Calculated properties

ω-tungsten diboride, (20-25) surface / DFT (r2SCAN) / surface energy: 2.5 J/m²
BaNiO3(11-20) surface (P6_3cm), spin polarisation off / DFT (r2SCAN) / surface energy: 0.7 J/m²
Zr-Rh-Al compound Zr<sub>2</sub>RhAl<sub>3</sub> (#166), (11-23) surface / DFT (r2SCAN) / surface energy: 1.9 J/m²
Nb-Pd-Au compound NbPd<sub>6</sub>Au (#123), (001) surface / DFT (r2SCAN) / surface energy: 1.4 J/m²
AgHg<sub>2</sub>BS<sub>4</sub> (#31), (110) surface / r²SCAN+rVV10 / surface energy: 0.3 J/m²
beta-sodium metagallate, (110) surface / DFT (r2SCAN) / surface energy: 1.1 J/m²
ordered GaSb<sub>0.25</sub>As<sub>0.75</sub> (#215), (310) surface / r²SCAN+rVV10 / surface energy: 0.9 J/m²
copper zinc gallium selenide CuZnGaSe<sub>3</sub> (#8), (112) surface / DFT (r2SCAN) / surface energy: 0.4 J/m²
zirconium sulfocarbide MAX phase, (10-10) surface / DFT-PBEsol / surface energy: 1.9 J/m²
lanthanum silver oxide La<sub>3</sub>AgO (#63), (010) surface / r²SCAN+rVV10 / surface energy: 0.9 J/m²
titanium indium oxide Ti<sub>6</sub>In<sub>2</sub>O (#12), (22-1) surface / DFT (r2SCAN) / surface energy: 1.6 J/m²
Ba3GeO (Pnma), (120) surface / DFT (r2SCAN) (remark: perhaps lowered by a distortion) / surface energy: 0.6 J/m²
vanadium molybdenum silicide V<sub>3</sub>Mo<sub>3</sub>Si<sub>2</sub> (#155), (10-14) surface / DFT (r2SCAN) / surface energy: 3.0 J/m²
mercury cadmium sulfide Hg<sub>2</sub>CdS<sub>3</sub> (#44), (100) surface / DFT (r2SCAN) / surface energy: 0.3 J/m²
BaSrMo2O6 (P4/mmm), (100) surface / DFT (r2SCAN) / surface energy: 1.3 J/m²
Co-Al compound CoAl<sub>6</sub> (#63), (201) surface, non-spin-polarized / DFT (r2SCAN) / surface energy: 1.1 J/m²
half-Heusler NbRuSb, (210) surface / r²SCAN+rVV10 / surface energy: 2.4 J/m²
Sr-Ag-Cd compound Sr<sub>2</sub>Ag<sub>5</sub>Cd<sub>5</sub> (#65), (111) surface / DFT (r2SCAN) / surface energy: 0.8 J/m²
W-Ru compound WRu<sub>3</sub> (#194), (10-10) surface / r²SCAN+rVV10 / surface energy: 3.1 J/m²
calcium lead telluride CaPbTe<sub>2</sub> (#166), (10-14) surface / DFT (r2SCAN) / surface energy: 0.3 J/m²
Sn2Te5 (R-3m), (0001) surface / DFT (r2SCAN) / surface energy: 0.0 J/m²
scandium nickel phosphide ScNi<sub>4</sub>P<sub>3</sub> (#62), (102) surface / DFT (r2SCAN) / surface energy: 1.5 J/m²
scandium rhodium germanide ScRhGe (#189), (10-11) surface / DFT (r2SCAN) / surface energy: 1.8 J/m²
holmium cadmium telluride Ho<sub>2</sub>CdTe<sub>4</sub> (#227), (100) surface / DFT (r2SCAN) (remark: may be polar) / surface energy: 0.5 J/m²